Calculations on Rb2 Si1 Te4 Zn1 [I-42m, no. 121] with r²SCAN yield a volume of 34.4 Å³ per atom.
Calculations on LaScNiP2 [P63mc] with r²SCAN yield a volume of 19.0 Å³ per atom.